DFT results

crystal	space group	case	theory	remark	result
Ba5Se3STe	Imm2	-	DFT (r2SCAN)	-	heat of formation -2.32 eV per atom
Ca2PdCuAl4	Amm2	neutral Al vacancy (12-fold site), 32-atom cell, from the pure elements	rev-vdW-DF2	doubtful: it includes the strain energy of another functional's geometry	defect formation enthalpy ΔHf 1.82 eV
Mg₄Rh₅Ge	#123	-	DFT (PBEsol)	-	computed band gap 0.00 eV
Zr₄IrGa	#97	-	SG4	-	N(E) within ~0.4 eV of EF 1.111 states/eV per atom
In4Bi3	R-3	neutral C interstitial, 28-atom cell, In-rich	hybrid DFT (HSE06)	doubtful: it includes the strain energy of another functional's geometry	defect formation enthalpy ΔHf 3.06 eV
Rb2FeI4	P21	-	vdW-DF-cx	-	maximum atom-resolved spin moment 3.459 μ_B
ScHf2Si2	P4/mbm	-	MACE-MPA-0 (machine-learned potential)	-	C44 119.1 GPa; Poisson's ratio (Hill) 0.202; aggregate compressional wave velocity VP 5.317 km s⁻¹; speed of sound (shear waves, polycrystal) 3.251 km s⁻¹; Debye temperature from elastic wave velocities 406.6 K
HfSTe	#10	sheet, layer count 1	BEEF-vdW	-	heat of formation -1.15 eV per atom
V5Al2	C2/m	(100) surface, 9.1 Å film	hybrid DFT (HSE06)	-	computed band gap 0.00 eV
MoSi2-type Au₂Al	-	antimony-for-aluminum substitution, on 1 of 9 sublattice sites	DFT (r2SCAN)	-	N(E) within ~0.4 eV of EF 0.255 states/eV per atom
NiNb₂S₆	#12	sheet, 2L	r2SCAN+rVV10	-	work function 5.82 eV
MnCo5Zn2	I4/mmm	(100) surface, 6.0 Å film	hybrid DFT (HSE06)	-	N(E) within ~0.2 eV of EF 0.256 states/eV per atom; degree of spin polarisation around EF 18.44 %; maximum atom-resolved spin moment 3.929 μ_B
In₂Ga₃Al₂Sb₇	#44	neutral aluminum on the antimony site (site 5 of 7), supercell of 28 atoms	r2SCAN+D3(BJ)-ATM	doubtful	net spin magnetization integrated over the cell 0.296 μ_B; maximum atom-resolved spin moment 0.047 μ_B
CoNiAs	Pnma	neutral As-on-Co antisite, 24-atom cell	DFT (PBEsol)	-	average outward relaxation of the first-neighbor shell around the defect 0.008 Å; max. displacement of host atoms 0.997 Å
Ca2HfZrSb4	P2/m	neutral Sb-on-Hf antisite, 32-atom cell	HISS	-	N(E) within ~0.4 eV of EF 0.151 states/eV per atom
GaAl₂PSb₂	#44	(1 0 0) surface, film thickness 4.2 Å	MS1	-	electron affinity (EA) 3.61 eV
KRbCdCl₂Br₂	#63	-	DFT (PBEsol)	-	mixing energy relative to Rb₂CdCl₂Br₂ and K₂CdCl₂Br₂ in the I4/mmm structure 1.104 meV per atom
V₄Fe₅Ga	#123	(1 1 0) surface, film thickness 4.0 Å	DFT (PBEsol)	doubtful	E_surf 2.47 J m-2
AuCu I	-	cobalt-for-copper substitution, on 1 of 16 sublattice sites	hybrid DFT (HSE06)	doubtful	degree of spin polarisation around EF -7.53 %
Al₂BP₂As	#119	(1 0 0) surface, film thickness 3.6 Å	DFT (PBEsol)	-	computed band gap 1.46 eV
U₂Ni₂In	#127	magnesium-for-indium substitution, on 1 of 6 sublattice sites	DFT (PBEsol)	doubtful: the average over energy may be far from the value at the Fermi level itself, and can even change the other way	degree of spin polarisation around EF 50.75 %
CaPd₁₂Sn₃	#123	gallium-for-tin substitution (site 2 of 2), on 1 of 6 sublattice sites	DFT (r2SCAN)	-	a 4.026 Å; c-axis lattice parameter 15.93 Å; mean dopant-site bond length (CN = 12) 2.777 Å; ΔV_atom/V_atom -0.987 %
Cs₂BaCd₂Se₄	#12	sulfur-for-selenium substitution (3-fold site), on 1 of 12 sublattice sites	r2SCAN+D4	doubtful: it includes the strain energy of another functional's geometry	energy of substitution -0.07 eV
B4 ZnO	-	rhodium-for-zinc substitution, on 1 of 18 sublattice sites	DFT (LDA)	-	net spin magnetization integrated over the cell 3.074 μ_B; maximum atom-resolved spin moment 2.043 μ_B